| formula | system | method | remark | result |
|---|---|---|---|---|
| C at the Σ3(111)[1-10] symmetric tilt CTB of fcc Cu | interstitial, 3.01 solute atoms per nm² | DFT (r2SCAN) | the solute's site lies off the boundary plane | shortest carbon-copper distance 1.90 Å; net Bader charge of the C solute atom -1.01 e; solute-induced expansion normal to the boundary (relative to the clean boundary) 0.19 Å |
| reaction HF + Al(OH)2(OAlF(OH)(H2O))(H2O) → AlF2(OH)(H2O) + Al(OH)3(H2O) in water | undissociated molecules at 1 mol/L in pure water, no explicit solvent | DLPNO-CCSD(T)/CBS//B3LYP-D4 plus ωB97M-V/SMD solvation | checked against only a few measurements; the continuum hydrates HF too weakly | reaction Gibbs energy ΔrG at 25 °C -21.8 kJ mol⁻¹ |
| neutral complex [Zn(C4H4O5)(H2O)5] in water | octahedral, singlet, ligand bound by 1 carboxyl O, protonated at alcohol O; ligand, in any protonation state: L-malate | B3LYP-D4/C-PCM with no outer waters | - | Zn–O(carboxyl) distance 2.059 Å; shortest zinc–water bond length 2.120 Å; longest Zn–OH2 bond length 2.155 Å |
| gas-phase dissociative ionization e⁻ + PGMEA → CH3OCH2CHCH3⁺ (rearranged) + OAc + 2 e⁻ | parent molecule: 1-methoxy-2-propyl acetate | B2GP-PLYP-D3(BJ)//ωB97X-D3(BJ) | this method's mean absolute error is over its lab check's limit | thermodynamic threshold energy at 0 K 9.66 eV |
| threefold-coordinated Si atom with one dangling bond and three Si neighbours, near the interface between SiO2 and Si(001) | 0.7 Å into the Si from interface 2, total charge 0, reaction: Si-H → bare Si + H on a nearby anion | r2SCAN + harmonic transition-state theory | one path at one site in one model; only H's modes are counted, with one too many at the saddle; no tunnelling; the same calculation in HSE06 missed its lab check | ratio of forward rate constants for H and D, kf(H)/kf(D), at 125 °C 1.2; ratio of forward rate constants for H and D, kf(H)/kf(D), at 400 °C 1.1 |
| reaction Al(C2H5)(acac)* → Al(acac)* + C2H5* on Al-terminated RuAl(100) | acac: acetylacetonate | r2SCAN+rVV10//rev-vdW-DF2 | this method puts whole depositions too far uphill | ΔE_rxn (species adsorbed separately) 1.14 eV |
| rutile titanium dioxide | C interstitial defect (C_i) | hybrid DFT (HSE06) | a lower state may be missing; this method missed its lab check on levels | PL FWHM (300 K, hole capture, initial charge +3) 0.73 eV |
| β-gallium oxide | substitutional Au impurity at the Ga site (AuGa), on the 4i site with 6 O neighbours at a mean 2.00 Å | r2SCAN with HSE06 band edges | - | most positive stable charge 2 e; lowest thermodynamically stable charge state -2 e |
| gas-phase dissociative electron attachment e⁻ + ZnMeBr → ZnBr⁻ + CH3 | - | PBE0-D3(BJ)//ωB97X-D3(BJ) | not checked against measurements | thermodynamic threshold energy at 0 K 0.90 eV |
| clean TiN(100) surface | reaction [C6H6N]* + Mo(PhEt)2 → [C6H6N]Mo(PhEt)* + PhEt (Mo(PhEt)2 = bis(ethylbenzene)molybdenum) at a full inhibitor layer of aniline (bound by aniline → C6H6N* + ½ H2; 4.5 per nm²), less one molecule per cell,, 1.78 nm² cell | r2SCAN+rVV10 | not checked against measurements; a structure isn't fully relaxed | ΔE, separated reactants → adsorbed products 0.58 eV; energy of the separated products relative to the separated reactants 1.21 eV |
| m-phase HfO2(010) film between TiN(001) contacts with 3.7 added oxygen atoms per square nanometer | Ti atom (bonded to 4 N at 1.94 to 2.15 Å and 1 O at 1.95 Å; 2.2 Å from the defect's centre; in the electrode's outer plane) at an N vacancy (in the electrode's outer plane) in a stack | LAK ΔSCF on r2SCAN geometries | atoms' shifts narrowly missed their lab check; one small model of the interface | Ti 2p BE shift vs. the same atom without the defect -0.31 eV |
| interstitial H in amorphous In-Zn oxide (In:Zn = 2:1) | 168-atom sample no. 7 | HSE06 (relaxed in HSE06) | a learned potential made the glass; not checked against measurements; the RPA puts such levels lower in energy | thermodynamic transition level (+1/-1) below EC (most favorable site per charge state, only hydride configurations at q = -1) -1.05 eV; thermodynamic (+1/-1) level measured downwards from the conduction band minimum, with the site optimized separately for each charge state -0.83 eV |
| NH2/NH-terminated β-Si3N4(0001) (6.0 NH2/nm², 6.0 NH/nm²) | etch step (*N)SnF3 + HCl(g) → *NH + SnClF3(g) (HCl breaking the last Sn-N back bond; once the site has reacted with 2 HF; Sn in place of the reacting Si atom; the site also has a dative bond to *NH; the site also has a dative bond to *NH2), 1.50 nm² cell | RPBE//r2SCAN+rVV10 | not checked against measurements | pre-reaction adsorption energy (negative = favorable) -0.23 eV; energy of the separated products relative to the separated reactants -0.71 eV; ΔE_rxn from isolated reactants to adsorbed products (before desorption) -1.16 eV; E_des of the gaseous product 0.45 eV |
| the reaction Ir(CH2CHCH2)3(g) + 3/2 H2(g) → Ir(s) + 9/2 C2H4(g) | - | ωB97M(2) with measured sublimation enthalpies | the same calculation in ωB97M-V missed its lab check | ΔHr at 298 K 0.70 eV |
| gaseous ScHCl2 | name: dichlorohydridoscandium | ωB97M-V//ωB97X-D3(BJ) | - | energy change on relaxation and rearrangement of the cation after vertical ionization -1.87 eV; change in anion energy upon geometry optimization from the neutral structure -0.25 eV |
| an adlayer of CH on Pt(111) | 1.29 nm² cell | rev-vdW-DF2 | - | integral formation energy per adsorbate at 0.8 nm⁻², CH4(g)/H2(g) references 0.58 eV; integral formation energy per adsorbate at 2.3 nm⁻², CH4(g)/H2(g) references 0.64 eV; integral formation energy per adsorbate at 4.7 nm⁻², CH4(g)/H2(g) references 0.81 eV; integral formation energy per adsorbate at 7.0 nm⁻², CH4(g)/H2(g) references 1.04 eV; integral formation energy per adsorbate at 14.8 nm⁻², CH4(g)/H2(g) references 1.63 eV |